Computed values

Calculations on an unsupported (100) thin film of β-phase (C2/m) Ga$_2$O$_3$ with a thickness of 6 cation layers (indices based on a 12.2 × 3.0 × 5.8 Å unit cell, 2×1 supercell, coverage of 4 H$_2$O per 35 Å² on each side) with r2SCAN on r2SCAN+rVV10 geometries (remark: not checked against measurements) yield an energy relative to the bulk β (C2/m) phase and free H2O at 0 K of -118.1 meV per cation.